Simulation summary

Calculations on ZrNb3Fe8 (No. 160) with r2SCAN yield an electric field gradient Vzz at Zr of 0.12 ×10²¹ V/m², a quadrupole asymmetry parameter for zirconium of 0.00, a Zr quadrupolar coupling constant CQ (absolute value) of 0.516 MHz and a highest Zr NQR frequency of 0.155 MHz. Calculations on CsEuS2 (R-3m) with r2SCAN+rVV10 yield an electric field gradient Vzz at Cs of -15.5 ×10²¹ V/m², a quadrupole asymmetry parameter for cesium of 0.00, a Cs quadrupolar coupling constant CQ (absolute value) of 1.29 MHz, a highest Cs NQR frequency of 0.276 MHz, an electric field gradient Vzz at S of 1.54 ×10²¹ V/m² and a quadrupole asymmetry parameter for sulfur of 0.00. Calculations on YCoB5O10 (No. 14) with r2SCAN+U yield an electric field gradient Vzz at Y of -12.3 ×10²¹ V/m², a quadrupole asymmetry parameter for yttrium of 0.49, an electric field gradient Vzz at Co of 7.19 ×10²¹ V/m², a quadrupole asymmetry parameter for cobalt of 0.72, a Co quadrupolar coupling constant CQ (absolute value) of 73.0 MHz and a highest Co NQR frequency of 14.8 MHz. Calculations on Sc2V4Si5 (No. 72) with r2SCAN yield an electric field gradient Vzz at Sc of -0.72 ×10²¹ V/m², a quadrupole asymmetry parameter for scandium of 0.66, a Sc quadrupolar coupling constant CQ (absolute value) of 3.86 MHz and a highest Sc NQR frequency of 0.789 MHz. Calculations on Ag3Ga (Imm2) with r2SCAN yield an electric field gradient Vzz at Ga of 2.15 ×10²¹ V/m², a quadrupole asymmetry parameter for gallium of 0.92, a Ga quadrupolar coupling constant CQ (absolute value) of 8.87 MHz and a highest Ga NQR frequency of 5.02 MHz. Calculations on RbK2Cu3Sb2 (No. 166) with r2SCAN+rVV10 yield an electric field gradient Vzz at Rb of -1.41 ×10²¹ V/m², a quadrupole asymmetry parameter for rubidium of 0.00, a Rb quadrupolar coupling constant CQ (absolute value) of 4.55 MHz, a highest Rb NQR frequency of 2.28 MHz, an electric field gradient Vzz at K of 1.73 ×10²¹ V/m² and a quadrupole asymmetry parameter for potassium of 0.00. Calculations on ZnAu2(CN)8·8H2O (No. 2) with r2SCAN+rVV10 yield an electric field gradient Vzz at Zn of 1.83 ×10²¹ V/m², a quadrupole asymmetry parameter for zinc of 0.88, a Zn quadrupolar coupling constant CQ (absolute value) of 5.39 MHz and a highest Zn NQR frequency of 1.45 MHz. With r2SCAN, we obtain for Ti2IrPdCu2Al2 (P-4m2) an electric field gradient Vzz at Ti of 1.54 ×10²¹ V/m², a quadrupole asymmetry parameter for titanium of 0.95, a Ti quadrupolar coupling constant CQ (absolute value) of 9.19 MHz, a highest Ti NQR frequency of 1.78 MHz, an electric field gradient Vzz at Pd of -0.74 ×10²¹ V/m² and a quadrupole asymmetry parameter for palladium of 0.00. Calculations on SrZnC (No. 12) with r2SCAN yield an electric field gradient Vzz at Sr of -5.23 ×10²¹ V/m², a quadrupole asymmetry parameter for strontium of 0.51, a Sr quadrupolar coupling constant CQ (absolute value) of 38.6 MHz, a highest Sr NQR frequency of 6.29 MHz, an electric field gradient Vzz at Zn of 1.72 ×10²¹ V/m² and a quadrupole asymmetry parameter for zinc of 0.88. With r2SCAN+rVV10, we obtain for C14H17NO (No. 2) an electric field gradient Vzz at O of 19.9 ×10²¹ V/m², a quadrupole asymmetry parameter for oxygen of 0.64, an O quadrupolar coupling constant CQ (absolute value) of 12.3 MHz, a highest O NQR frequency of 3.47 MHz, an electric field gradient Vzz at N of -10.1 ×10²¹ V/m² and a quadrupole asymmetry parameter for nitrogen of 0.83. With r2SCAN, we obtain for MgZr2Pt2 (No. 127) an electric field gradient Vzz at Mg of 1.17 ×10²¹ V/m², a quadrupole asymmetry parameter for magnesium of 0.00, a Mg quadrupolar coupling constant CQ (absolute value) of 5.62 MHz, a highest Mg NQR frequency of 1.69 MHz, an electric field gradient Vzz at Zr of 5.92 ×10²¹ V/m² and a quadrupole asymmetry parameter for zirconium of 0.86. Calculations on tin(IV) iodide (No. 215) with r2SCAN+rVV10 yield an electric field gradient Vzz at Sn of 0.00 ×10²¹ V/m², an electric field gradient Vzz at I of 85.7 ×10²¹ V/m², a quadrupole asymmetry parameter for iodine of 0.00, an I quadrupolar coupling constant CQ (absolute value) of 1426 MHz and a highest I NQR frequency of 428 MHz. With r2SCAN+rVV10, we obtain for SbP2 (C2/m) an electric field gradient Vzz at Sb of -12.6 ×10²¹ V/m², a quadrupole asymmetry parameter for antimony of 0.03, a Sb quadrupolar coupling constant CQ (absolute value) of 165 MHz and a highest Sb NQR frequency of 49.6 MHz. Calculations on CsCuZrTeS2 (No. 63) with r2SCAN+rVV10 yield an electric field gradient Vzz at Cs of -8.72 ×10²¹ V/m², a quadrupole asymmetry parameter for cesium of 0.45, a Cs quadrupolar coupling constant CQ (absolute value) of 0.723 MHz, a highest Cs NQR frequency of 0.152 MHz, an electric field gradient Vzz at Cu of 1.49 ×10²¹ V/m² and a quadrupole asymmetry parameter for copper of 0.03. Calculations on Sr2Pd3CuSb4 (No. 115) with r2SCAN yield an electric field gradient Vzz at Sr of 1.58 ×10²¹ V/m², a quadrupole asymmetry parameter for strontium of 0.56, a Sr quadrupolar coupling constant CQ (absolute value) of 11.6 MHz, a highest Sr NQR frequency of 1.89 MHz, an electric field gradient Vzz at Cu of -0.37 ×10²¹ V/m² and a quadrupole asymmetry parameter for copper of 0.00. Calculations on Cs3Pb2I3Cl4 (Immm) with r2SCAN+rVV10 yield an electric field gradient Vzz at Pb of 6.48 ×10²¹ V/m² and a quadrupole asymmetry parameter for lead of 0.11. Calculations on PdSe2S4Br2 (No. 2) with r2SCAN+rVV10 yield an electric field gradient Vzz at Se of -41.4 ×10²¹ V/m², a quadrupole asymmetry parameter for selenium of 0.26, an electric field gradient Vzz at Br of 38.9 ×10²¹ V/m², a quadrupole asymmetry parameter for bromine of 0.09, a Br quadrupolar coupling constant CQ (absolute value) of 291 MHz and a highest Br NQR frequency of 145 MHz. Calculations on MgAu4 (No. 87) with r2SCAN yield an electric field gradient Vzz at Mg of -0.10 ×10²¹ V/m², a quadrupole asymmetry parameter for magnesium of 0.00, a Mg quadrupolar coupling constant CQ (absolute value) of 0.467 MHz and a highest Mg NQR frequency of 0.140 MHz. With r2SCAN, we obtain for ZrRh4Zn2Al (No. 123) an electric field gradient Vzz at Zr of 1.00 ×10²¹ V/m², a quadrupole asymmetry parameter for zirconium of 0.00, a Zr quadrupolar coupling constant CQ (absolute value) of 4.25 MHz, a highest Zr NQR frequency of 1.27 MHz, an electric field gradient Vzz at Rh of -2.53 ×10²¹ V/m² and a quadrupole asymmetry parameter for rhodium of 0.20. With r2SCAN, we obtain for La3CuSn2 (No. 62) an electric field gradient Vzz at Cu of 5.96 ×10²¹ V/m², a quadrupole asymmetry parameter for copper of 0.04, a Cu quadrupolar coupling constant CQ (absolute value) of 31.7 MHz and a highest Cu NQR frequency of 15.9 MHz. Calculations on CsReBr6 (No. 15) with r2SCAN+rVV10 yield an electric field gradient Vzz at Cs of -1.67 ×10²¹ V/m², a quadrupole asymmetry parameter for cesium of 0.24, a Cs quadrupolar coupling constant CQ (absolute value) of 0.138 MHz, a highest Cs NQR frequency of 0.029 MHz, an electric field gradient Vzz at Re of 8.90 ×10²¹ V/m² and a quadrupole asymmetry parameter for rhenium of 0.61. With r2SCAN+rVV10, we obtain for C18H12N2O2 (No. 2) an electric field gradient Vzz at O of -13.5 ×10²¹ V/m², a quadrupole asymmetry parameter for oxygen of 0.48, an O quadrupolar coupling constant CQ (absolute value) of 8.36 MHz, a highest O NQR frequency of 2.41 MHz, an electric field gradient Vzz at N of -5.78 ×10²¹ V/m² and a quadrupole asymmetry parameter for nitrogen of 0.51. Calculations on Y3Mg2Pd2CuAl (No. 38) with r2SCAN yield an electric field gradient Vzz at Mg of -0.46 ×10²¹ V/m², a quadrupole asymmetry parameter for magnesium of 0.33, a Mg quadrupolar coupling constant CQ (absolute value) of 2.21 MHz, a highest Mg NQR frequency of 0.649 MHz, an electric field gradient Vzz at Pd of 11.2 ×10²¹ V/m² and a quadrupole asymmetry parameter for palladium of 0.92. Calculations on BaMgO2 (P3121) with r2SCAN yield an electric field gradient Vzz at Ba of -4.88 ×10²¹ V/m², a quadrupole asymmetry parameter for barium of 0.35, a Ba quadrupolar coupling constant CQ (absolute value) of 27.9 MHz, a highest Ba NQR frequency of 14.2 MHz, an electric field gradient Vzz at Mg of -1.90 ×10²¹ V/m² and a quadrupole asymmetry parameter for magnesium of 0.04.